Calculated properties

BLYP gives tetragonal TiNbO4 (I-4m2, tetragonal) a near-Fermi-level density of states (DOS, window half-width ≈ 0.2 eV) of 0.623 states/eV per atom, a spin polarisation near the Fermi level of 67.68 % and a largest atomic spin magnetic moment of 0.447 Bohr magnetons.
RPBE predicts that Fe3Co2Ni (Cmmm) has a near-Fermi-level density of states (DOS, window half-width ≈ 0.2 eV) of 0.929 states/eV per atom, a spin polarisation near the Fermi level of -68.94 % and a largest atomic spin magnetic moment of 2.826 Bohr magnetons.
DFT-r2SCAN predicts that the (001) surface of B20 NiSi (P213) (8.9 Å film) has a near-Fermi-level density of states (DOS, window half-width ≈ 0.2 eV) of 0.278 states/eV per atom.
r²SCAN+rVV10 predicts that the (11-20) surface of CoPtSi4 (R-3m) (3.9 Å film) has a near-Fermi-level density of states (DOS, window half-width ≈ 0.2 eV) of 0.427 states/eV per atom.
DFT-PBE gives the (110) facet of tetragonal LiTiO2 (P4/mmm, tetragonal) (6.3 Å film) a near-Fermi-level density of states (DOS, window half-width ≈ 0.2 eV) of 0.273 states/eV per atom.
DFT (LDA) gives the (101) surface of Zr2Al (I4/mcm) (8.5 Å film) a near-Fermi-level density of states (DOS, window half-width ≈ 0.2 eV) of 1.191 states/eV per atom.
DFT-PBEsol predicts that HfTi3 (Imm2) has a near-Fermi-level density of states (DOS, window half-width ≈ 0.2 eV) of 1.061 states/eV per atom and an avg. Fermi velocity v_F of 2.623 10⁵ m/s.
DFT-PBE predicts that a (110) slab of Li (lithium metal) (about 7 Å thick, with Ca for the outermost Li) has a near-Fermi-level density of states (DOS, window half-width ≈ 0.2 eV) of 1.560 states/eV per atom.
DFT-PBE predicts that the (010) facet of monoclinic NiAgCu4 (Cm, monoclinic) (5.5 Å film) (remark: doubtful) has a near-Fermi-level density of states (DOS, window half-width ≈ 0.2 eV) of 0.461 states/eV per atom.
DFT-PBE predicts that tetragonal WGeSi (P4/nmm, tetragonal) has a near-Fermi-level density of states (DOS, window half-width ≈ 0.2 eV) of 0.168 states/eV per atom.
DFT-PBE predicts that the (10-10) facet of NiAs-type RhBi (P63/mmc, hexagonal) (7.2 Å film) has a near-Fermi-level density of states (DOS, window half-width ≈ 0.2 eV) of 0.520 states/eV per atom.
WC gives the (001) facet of tetragonal CuAuSn (I4/mmm, tetragonal) (13.0 Å film) a near-Fermi-level density of states (DOS, window half-width ≈ 0.2 eV) of 0.341 states/eV per atom.
DFT-PBEsol gives the (100) facet of monoclinic CoPtGeSi (P21, monoclinic) (9.5 Å film) (remark: doubtful: the k-mesh, or the interpolation on it, may be too coarse) a near-Fermi-level density of states (DOS, window half-width ≈ 0.2 eV) of 0.523 states/eV per atom.
DFT (LDA) predicts that the (110) facet of tetragonal Ti2AgCu (P4mm, tetragonal) (8.9 Å film) has a near-Fermi-level density of states (DOS, window half-width ≈ 0.2 eV) of 0.877 states/eV per atom.
rev-vdW-DF2 gives a 2D form of monoclinic TaSnS4 (P2/m, monoclinic) (2 layers) a near-Fermi-level density of states (DOS, window half-width ≈ 0.2 eV) of 0.422 states/eV per atom.
DFT-PBE predicts that orthorhombic platinum silicide (Pnma, orthorhombic) has a near-Fermi-level density of states (DOS, window half-width ≈ 0.2 eV) of 0.223 states/eV per atom.